MgSe₂Zn (P4̄m2, No. 115), Hf_{Zn} center, ordered alloy by HSE06 hybrid DFT -> zero-phonon line for hole capture in charge state +1 1.97 eV, Franck–Condon relaxation energy on hole trapping by the +1 charge state 0.40 eV, average phonon energy for hole capture in charge state +1 29 meV, Huang–Rhys factor (lower bound) for hole capture in the +1 charge state 13.9, ΔE_b (classical, nonradiative hole capture, q = +1) 1.53 eV, photoluminescence peak energy for radiative recombination of a valence-band hole with the defect in charge state +1 1.57 eV
splitting of chemisorbed CHNH into adsorbed HCN and a hydrogen adatom on Al-terminated Ni₂Al₃(101̄1) by optB88-vdW//rev-vdW-DF2 (remark: the same calculation in rev-vdW-DF2 missed its lab check) -> forward activation barrier from the adsorbed reactant 1.85 eV
a Si vacancy near the interface of Si2N2O on Si(001), 2.3 Å into the Si from interface 1, at a site bonded to 4 Si by HSE06 hybrid DFT (remark: one site in one model; a nearby site is lower; a lower state of another sort isn't counted; includes a wider rearrangement of the stack; not converged with the cell's size; this method missed its lab check) -> defect level (+2/+1) above E_V of silicon 0.07 eV, (+2/+1) charge transition level below the CBM of Si 1.06 eV, (+2/+1) charge transition level above the VBM of amorphous Si₂N₂O 1.56 eV, (+2/+1) charge transition level below the CBM of amorphous Si₂N₂O 3.44 eV
theta-Al₂O₃, Si_{Al}-Hᵢ, charge +1, spin 1/2, on the Al site with 4 O at a mean 1.77 Å, about C1 symmetry, nucleus: H with 1 O at 1.41 Å, part of the defect and with the most spin by PBEsol on HSE06 geometries (remark: this charge is never the stable one) -> ¹H isotropic hyperfine coupling constant 657 MHz, ¹H anisotropic hyperfine constant b (A∥ = a + 2b) 13.8 MHz, Voronoi spin population of the atom 0.436 electrons